DFT results

Compound	Functional	Internuclear separation of the reacting W–Cl bond in the first reactant [Å]	W–Cl Mayer bond order in the first reactant (reacting bond)	Hirshfeld atomic charge on tungsten in reactant 1 [e]	r(H-N) for the reacting bond of reactant 2 [Å]	MBO(H–N) for the reacting bond in the second reactant
gas-phase reaction W(NH2)2Cl4 + NH3 → W(NH2)3Cl3 + HCl	ωB97X-D3(BJ)	2.31	1.06	0.60	1.01	1.00